compound & method & remark & thermal conductivity at 300 K from Allen-Feldman theory [W/(m K)] & thermal diffusivity coefficient at 300 K [mm²/s] \\
\hline
a-C$_{29}$H$_{35}$Si$_{36}$ (mass density 2.078 g cm⁻³) & r2SCAN+rVV10 & a learned potential made the glass; this method failed its lab check; its conductivities tend to be low & 0.747 & 0.411 \\
a-Al$_2$O$_3$-HfO$_2$-Nb$_2$O$_5$ (molar ratio 30.5:47.3:22.1) & r2SCAN+rVV10 & a learned potential made the glass; this method failed its lab check; its conductivities tend to be low & 0.869 & 0.360 \\
a-Ga$_{10}$Ge$_{30}$Se$_{60}$ & r2SCAN+rVV10 & a learned potential made the glass; this method failed its lab check; its conductivities tend to be low & 0.188 & 0.132 \\
a-SiO$_2$-La$_2$O$_3$ (molar ratio 76.5:23.5) & r2SCAN+rVV10 & a learned potential made the glass; this method failed its lab check; its conductivities tend to be low & 0.626 & 0.318 \\
a-ZrO$_2$-La$_2$O$_3$-Nb$_2$O$_5$-Y$_2$O$_3$ (molar ratio 52.9:19.1:16.9:11) & r2SCAN+rVV10 & a learned potential made the glass; this method failed its lab check; its conductivities tend to be low & 0.862 & 0.369 \\
a-SnO$_2$-SiO$_2$ (molar ratio 74:26) & r2SCAN+rVV10 & a learned potential made the glass; this method failed its lab check; its conductivities tend to be low & 0.670 & 0.296 \\
a-Se$_{75}$Ge$_{15}$Te$_{10}$ & r2SCAN+rVV10 & a learned potential made the glass; this method failed its lab check; its conductivities tend to be low & 0.128 & 0.102 \\
a-Zr$_{0.53}$Ba$_{0.47}$O$_{0.93}$N$_{0.4}$ & r2SCAN+rVV10 & a learned potential made the glass; this method failed its lab check; its conductivities tend to be low & 0.590 & 0.310 \\